First-principles data

Crystal, Symmetry, Case, Method, Remark, Result
Zn4Au5Ge, "P4/mmm, tetragonal", "neutral V_Au defect (site 1 of 3), 40-atom simulation cell", DFT (r2SCAN), -, average displacement of first-nearest-neighbor atoms away from the defect site -0.099 Å; displacement d_max of the most displaced host atom 0.168 Å
TiHf3N, "Pm-3m, cubic", -, hybrid DFT (HSE06), -, "Poisson's ratio (Voigt–Reuss–Hill average) 0.242; speed of sound (longitudinal, polycrystalline) 5.059 km/s; v_t (polycrystal) 2.952 km/s; Θ_D (elastic) 374.7 K"
CdCu2SiS4, "Pmn21, orthorhombic", "Sb_Si defect, on 1 of 4 sublattice sites", DFT-LDA, doubtful: it includes the strain energy of another functional's geometry, substitution energy E_sub 2.78 eV
Au4Pd4Ba3, "I-42m, tetragonal", "neutral V_Pd defect, 33-atom cell, μ_i = μ_i(pure element)", hybrid DFT (HSE06), doubtful: it includes the strain energy of another functional's geometry, defect formation energy 0.79 eV
Zn2MgTe3, "Cmc21, orthorhombic", "neutral V_Mg defect, 24-atom simulation cell", DFT-LDA, -, computed largest spacing between adjacent energy levels near the Fermi level 1.279 eV; computed gap between the highest occupied and lowest unoccupied levels 0.000 eV
SnCu4GeTe6, "Cm, monoclinic", -, BEEF-vdW, -, formation energy -0.12 eV atom⁻¹
NbSe2Cl2, "P-1, triclinic", -, HSE06+D3, -, computed electronic band gap 1.97 eV
CaGe2O5, P-1, -, DFT (r2SCAN), -, median optical excitation energy 10.60 eV
Ti3Sb, "I4/mmm, tetragonal", -, DFT (PBEsol), -, average DOS within approximately ±0.4 eV of the Fermi level 1.284 states/eV per atom; spin polarization around the Fermi energy 2.58 %; maximum atom-resolved spin moment 0.361 μ_B
Zn5Mg2STe6, "R3m, rhombohedral", "neutral V_Te defect (site 2 of 6), 42-atom cell, μ_i = μ_i(pure element)", DFT (r2SCAN), -, defect formation energy 3.00 eV
Al2GaBN4 (100), "I-4, tetragonal", 10.6 Å thin film, hybrid DFT (HSE06), doubtful: it includes the strain energy of another functional's geometry, specific surface energy 5.15 J/m^2
Cu2CaGeS4 (100), "I-42m, tetragonal", 5.8 Å thin film, DFT (PBEsol), -, specific surface energy 0.67 J/m^2
Sn2RhLa, "Cmcm, orthorhombic", -, DFT (PBEsol), -, formation energy -0.80 eV atom⁻¹
Y5GeTe4, I4/m, -, DFT-LDA, doubtful: it includes the strain energy of another functional's geometry, formation energy -1.40 eV atom⁻¹
AlCo8, "I4/mmm, tetragonal", -, DFT (r2SCAN), -, a-axis length 7.509 Å; c 3.539 Å; D_calc 8.294 g/cm3; avg. NN distance r_NN 2.437 Å; shortest nearest-neighbor distance 2.418 Å
AuPd4La2Sb3, "C222, orthorhombic", "Pt_Pd defect (site 2 of 3), on 1 of 12 sublattice sites", DFT (PBEsol), -, a-axis length 6.401 Å; b-axis length 6.461 Å; c 10.50 Å; avg. dopant–NN distance (4 neighbors) 2.652 Å; change in average atomic volume 0.057 %
PtZrSe2Te2, "P3m1, trigonal", "P_Se defect (next to 3 Zr), on 1 of 8 sublattice sites", r2SCAN+D3(BJ), -, substitution energy E_sub 1.31 eV
Sn2HfSe6, "P-3m1, trigonal", "neutral V_Se defect (site 3 of 3), 36-atom simulation cell", r2SCAN+D3(BJ)-ATM, -, computed largest spacing between adjacent energy levels near the Fermi level 0.365 eV; computed gap between the highest occupied and lowest unoccupied levels 0.365 eV
PdLa2Sb2, "P63mc, hexagonal", -, HISS, doubtful, average DOS within approximately ±0.4 eV of the Fermi level 0.126 states/eV per atom
CuTl2PbN6O12, Fmmm, -, PBEsol+DMFT, -, largest paramagnetic-state d-shell local moment at long times 0.761 μ_B; largest instantaneous d-electron local moment 0.907 μ_B
Mo2Al, P-3m1, -, PET-MAD-S 1.6 (machine-learned potential), without LO-TO splitting, top zone-centre optical mode 333 cm^-1
VWS3Te, "P3m1, trigonal", "As_S defect (site 5 of 6), on 1 of 18 sublattice sites", HSE12, -, maximum atom-resolved spin moment 1.352 μ_B
4M-yttrium selenide fluoride, -, "I_Se defect (site 4 of 4), on 1 of 16 sublattice sites", DFT (r2SCAN), -, a-axis length 10.05 Å; b-axis length 4.079 Å; c 13.03 Å; avg. dopant–NN distance (5 neighbors) 3.116 Å; change in average atomic volume 0.785 %
RhZrMg (001), "Pnma, orthorhombic", 8.2 Å thin film, DFT (PBEsol), -, computed electronic band gap 0.00 eV
MoNb2Ti (110), "Fm-3m, cubic", 6.8 Å thin film, optB88-vdW, -, average DOS within approximately ±0.2 eV of the Fermi level 1.456 states/eV per atom
chromium gallium carbide MAX phase, -, "Pb_Ga defect, Pb doping level: 12.5%", hybrid DFT (HSE06), doubtful: the cell isn't fully relaxed, average DOS within approximately ±0.4 eV of the Fermi level 0.317 states/eV per atom; spin polarization around the Fermi energy 2.19 %; cell spin magnetic moment 42.7 μ_B; maximum atom-resolved spin moment 2.828 μ_B
CoFeTi2Sb2 (11-20), "R3m, rhombohedral", 8.2 Å thin film, PBEsol+DMFT, -, largest paramagnetic-state d-shell local moment at long times 1.411 μ_B; largest instantaneous d-electron local moment 2.081 μ_B; quasiparticle mass renormalization 2.054
Ti2ZnAl3, Cmmm, "(100) surface, 3.8 Å film", HSE12s, -, computed electronic band gap 0.00 eV
La8Ge5Te, I-4, "neutral La vacancy (9-fold site), 28-atom cell, from the pure elements", rMS-RPBEl, doubtful: it includes the strain energy of another functional's geometry, defect formation energy 2.13 eV
NiCo2W (100), "I4/mmm, tetragonal", 3.6 Å thin film, r2SCAN+rVV10, -, average DOS within approximately ±0.2 eV of the Fermi level 1.614 states/eV per atom
HfZrIr4Zn2, P4/mmm, "neutral Zr vacancy, 32-atom cell, from the pure elements", DFT (PBEsol), -, defect formation energy 5.06 eV
Bi8Pd3Pt (0001), "R-3, rhombohedral", 7.8 Å thin film, DFT (r2SCAN), -, computed electronic band gap 0.00 eV